Simulation summary

Q: What does CCSD(T)//ωB97X-D3(BJ) give for the homogeneous gas reaction in which InCl₃ and Al(CH₃)₃ swap ligands to yield In(CH₃)Cl₂ and Al(CH₃)₂Cl (remark: not checked against measurements)?
A: The reaction enthalpy at 298 K is -74.2 kJ/mol.

Task: estimate the CCSD(T)//ωB97X-D3(BJ) result for the gas-phase silylation MoCp(CO)2(NO) + SiH4 → Mo(SiH3)(CO)2(NO) + CpH (remark: not checked against measurements).
Answer: reaction enthalpy at 298 K 280.6 kJ/mol

Task: estimate the r2SCAN-D4//ωB97X-D3(BJ) result for the gas-phase formation of Sn(CH₃O)Cl and HCl from SnCl₂ and CH₃OH by protonolysis.
Answer: reaction enthalpy at 298 K 47.8 kJ/mol

Q: What does optB88-vdW//PBE0-D3(BJ) give for the gas-phase reaction Al(C2H5)2(EtCp) → Al(C2H5)2 + EtCp (remark: not checked against measurements)?
A: The reaction enthalpy at 298 K is 303.2 kJ/mol.

Q: What does CCSD(T)//PBE0-D3(BJ) give for the gas-phase reaction SiH3Me → SiH2 + CH4?
A: The reaction enthalpy at 298 K is 218.9 kJ/mol.

Q: What does CCSD(T)//ωB97X-D3(BJ) give for the homogeneous gas reaction in which ScCl₃ and AlH₃ swap ligands to yield ScHCl₂ and AlH₂Cl (remark: not checked against measurements)?
A: The reaction enthalpy at 298 K is 60.2 kJ/mol.

Task: estimate the PW6B95-D3(BJ)//ωB97X-D3(BJ) result for the gas-phase protolysis MoO2Br2 + CH3OH → MoO2(CH3O)Br + HBr (remark: the same calculation in ωB97M-V missed its lab check on transition metals' reaction enthalpies).
Answer: reaction enthalpy at 298 K 12.0 kJ/mol

Q: What does r2SCAN-D4//PBE0-D3(BJ) give for the gas-phase reaction Zn(OiPr)2 + H2S → Zn(OiPr)(SH) + iPrOH (remark: not checked against measurements)?
A: The reaction enthalpy at 298 K is -52.5 kJ/mol.

Q: What does RPBE//PBE0-D3(BJ) give for the gas-phase reaction Pt(acac)2 → Pt(acac)(CH3) + CH3C(O)CHCO (acac: acetylacetonate) (remark: not checked against measurements)?
A: The reaction enthalpy at 298 K is 226.2 kJ/mol.

Q: What does ωB97M(2)//PBE0-D3(BJ) give for the gas-phase reaction WO2I2 → WOI2 + O (remark: not checked against measurements)?
A: The reaction enthalpy at 298 K is 687.0 kJ/mol.

Q: What does PBE0-D3(BJ)//ωB97X-D3(BJ) give for the gas-phase ligand exchange SiCl4 + Zn(C2H5)2 → SiCl3CH2CH3 + Zn(C2H5)Cl (remark: not checked against measurements)?
A: The reaction enthalpy at 298 K is -104.5 kJ/mol.

Task: estimate the PW6B95-D3(BJ)//ωB97X-D3(BJ) result for the gas-phase reaction MoOF4 + SiF(OH)(OSiH3)2 → MoO(OSiF(OSiH3)2)F3 + HF (second reactant: a molecular model of a silanol beside a fluoride; surface modeled: silica) (remark: not checked against measurements; the new group bends back onto the metal, which a surface may not allow).
Answer: reaction enthalpy at 298 K -13.4 kJ/mol